Simulation summary

Calculations on Si₂H₆ on clean Ru(0001) (coverage 0.99 per nm², reacted: split into Si2H2 (on Ru) and 4 × H (on Ru), 4 Si-H bonds opened) with rev-vdW-DF2 yield a shortest bond from adsorbate Si to surface Ru of 2.34 Å. Calculations on SiH₂I* on mixed Ru/Si-terminated RuSi(110) (CsCl structure) with rev-vdW-DF2 yield a shortest bond from adsorbate Si to surface Ru of 2.38 Å, a shortest bond from adsorbate I to surface Ru of 2.79 Å, a Si-H bond length within the adsorbate of 1.50 Å and a Si-I bond length within the adsorbate of 2.64 Å. With rev-vdW-DF2, we obtain for Si2H6 adsorbed on bare RuAl(110) (coverage 1.00 per nm², reacted: split into 2 × SiH (on Ru) and 4 × H (on Ru), 4 Si-H and 1 Si-Si bonds opened) a shortest bond from adsorbate Si to surface Ru of 2.28 Å.